Calculated properties

Task: estimate the DFT (LDA) result for Sb replacing Si (next to 3 C) in GeSi3C3Sn in P3m1 (1 in 12) (remark: doubtful: it includes the strain energy of another functional's geometry).
Answer: energy of substitution 2.28 eV